PET-OMAD-S (machine-learned potential) predicts that Al1 Au1 Zr1 (space group P6$_3$/mmc) has a frequency of the lowest Γ-point optical mode (negative values denote imaginary frequencies) of -56.80 cm^-1.
r2SCAN gives CuAl2Se3Br (space group Cm) a frequency of the lowest Γ-point optical mode (negative values denote imaginary frequencies) of 47.80 cm^-1, an average high-frequency dielectric constant of 5.363 and a long-wavelength index of refraction (isotropic average) of 2.316.
PBEsol gives O1 Sr1 (space group P4$_2$/mnm) a frequency of the lowest Γ-point optical mode (negative values denote imaginary frequencies) of 45.64 cm^-1.
optB88-vdW gives rocksalt GaTe (under uniaxial strain of -3% in the [111] direction) a frequency of the lowest Γ-point optical mode (negative values denote imaginary frequencies) of 71.73 cm^-1.
HISS predicts that Cs2GeCl5Br (space group I4mm) (+1.6% uniaxial strain along [110], other dimensions held) has a frequency of the lowest Γ-point optical mode (negative values denote imaginary frequencies) of 39.32 cm^-1.
SevenNet-0 (machine-learned potential) gives F6 Na1 Rh1 (space group R-3) (biaxially strained by -0.8% in the (0001) plane) (remark: doubtful: it relaxed to a cell whose proportions differ from the given one's by over 8%) a frequency of the lowest Γ-point optical mode (negative values denote imaginary frequencies) of 40.52 cm^-1.
PBEsol predicts that Ag2 Cu1 In1 (space group I4/mmm) (in the unit cell of Pd$_2$CuIn) has a frequency of the lowest Γ-point optical mode (negative values denote imaginary frequencies) of 128.4 cm^-1.
r2SCAN gives In6LuScO2 (space group Fm-3m) (on the lattice of Y6LuScO2) a frequency of the lowest Γ-point optical mode (negative values denote imaginary frequencies) of -153.8 cm^-1.
SevenNet-l3i5 (machine-learned potential) gives O12 Sb1 Y6 (space group R-3) a frequency of the lowest Γ-point optical mode (negative values denote imaginary frequencies) of 111.6 cm^-1.
PBEsol gives Mg2 O4 Si1 (space group I-42d) a frequency of the lowest Γ-point optical mode (negative values denote imaginary frequencies) of 120.1 cm^-1, an average κ$_L$ at 300 K of 7.382 W/(m·K), a lattice thermal conductivity perpendicular to the c axis at 300 K of 7.545 W/(m·K), a lattice thermal conductivity in the c direction at 300 K of 7.056 W/(m·K) and a Tr(κ$_L$)/3 at 300 K with zero isotopic mass variance of 7.440 W/(m·K). In experiments on Mg2 O4 Si1 (forsterite, Pnma), the thermal conductivity is 3 W/(m K) (ceramic, 298 K), the thermal conductivity is 5.573 W/(m K) and the thermal conductivity is 3.3 W/(m K) (ceramic).
LDA gives ZnIn2Se4 (space group P-42m) a frequency of the lowest Γ-point optical mode (negative values denote imaginary frequencies) of 51.12 cm^-1.
PET-OMat-S (machine-learned potential) predicts that Ge1 Ni2 O4 (space group Fd-3m) has a frequency of the lowest Γ-point optical mode (negative values denote imaginary frequencies) of 152.3 cm^-1.